Crystal & System & Functional & Remark & Change in the vacuum level from the unmodified surface, with potentials aligned deep in the slab [eV] \\
\hline
structurally rearranged, initially clean (001) face of monoclinic HfO₂ with 0.9 oxygen atoms per square nanometer each replaced by 2 Br & 1.05 nm² slab cell & RPBE//r²SCAN+rVV10 & - & 0.32 \\
initially bare MgO(100), after adsorbing 2.8 HF per nm² & 1.41 nm² cell & RPBE//r²SCAN+rVV10 & a rebuilt layer, which a real surface needn't reach & 0.64 \\
H/AlN(101̄0) with 6.5 H atoms nm⁻² adsorbed on the originally clean surface & 0.93 nm² slab cell & RPBE//r²SCAN+rVV10 & - & 0.63 \\
initially clean α-Al₂O₃(0001) surface with 2.9 O atoms per nm² each replaced by 2 Br & 1.37 nm² slab cell & RPBE//r²SCAN+rVV10 & a rebuilt layer, which a real surface needn't reach & 2.99 \\
GaN(0001), with OH on three in four of the top Ga atoms and H2O on the rest, after adsorbing 1.9 HF per nm² & 1.05 nm² cell & r²SCAN+rVV10 & the polar slab has an unscreened field; the starting surface has a lower form & 0.48 \\
Si(111) with one H on every top Si atom after H→I exchange of 5.2 per nm² & 1.15 nm² slab cell & r²SCAN+rVV10 & this method missed its lab check on level shifts & 0.41 \\
initially bare wurtzite ZnO(10-10), after adsorbing 0.7 HF per nm² & 1.34 nm² cell & HSE06//r²SCAN+rVV10 & - & 0.06 \\
hydroxylated rutile SnO2(110), with 4.7 terminal OH and 4.7 bridging OH per nm², after adsorbing 0.8 HF per nm² & 1.29 nm² cell & r²SCAN+rVV10 & sensitive to the slab's thickness & 0.09 \\
rearranged fluorinated (1̄11)-oriented monoclinic ZrO₂ surface with F, after adsorption of 0.8 × 10¹⁴ HF molecules/cm² & 1.33 nm² slab cell & RPBE//r²SCAN+rVV10 & a rebuilt layer, which a real surface needn't reach & 0.04 \\
anatase TiO₂(101) with 0.9 HBr per nm² adsorbed on the clean surface & 1.16 nm² slab cell & HSE06//r²SCAN+rVV10 & - & 0.38 \\
F-adsorbed Ge(100) (θ = 7.8 F/nm², clean starting surface: p(2×2), buckled dimers) & 1.28 nm² slab cell & HSE06//r²SCAN+rVV10 & a rebuilt layer, which a real surface needn't reach; r2SCAN+rVV10 missed its lab check on level shifts & 2.10 \\
bixbyite-type In₂O₃(111) with 1.7 HBr per nm² adsorbed on the clean surface & 1.78 nm² slab cell & RPBE//r²SCAN+rVV10 & - & 0.00 \\
a rearranged form of amorphous SiO2 with OH, after replacing 0.7 OH per nm² by Cl & 1.45 nm² cell & r²SCAN+rVV10 & one patch of a glass that a learned potential made & 0.11 \\
initially bare Si0.5Ge0.5(100), with buckled dimers (p(2×2)), after adsorbing 6.5 Br per nm² & 1.23 nm² slab cell & r²SCAN+rVV10 & one random arrangement of the alloy; this method missed its lab check on level shifts & 0.75 \\
F-substituted hydroxylated hexagonal La₂O₃(0001) (rearranged OH termination, 0.8 OH replaced per nm²) & 1.20 nm² slab cell & RPBE//r²SCAN+rVV10 & - & 0.04 \\
monolayer MoS2, after replacing 5.7 S per nm² by 2 O each & 1.40 nm² cell & r²SCAN+rVV10 & a rebuilt layer, which a real surface needn't reach & 1.76 \\
initially bare InP(110), after adsorbing 20.4 F per nm² & 1.47 nm² cell & HSE06//r²SCAN+rVV10 & a rebuilt layer, which a real surface needn't reach; r2SCAN+rVV10 missed its lab check on level shifts & 0.38 \\
rearranged OH-terminated amorphous InGaZnO₄ with 0.9 OH/nm² replaced by F & 1.16 nm² slab cell & RPBE//r²SCAN+rVV10 & one patch of a glass that a learned potential made & 0.06 \\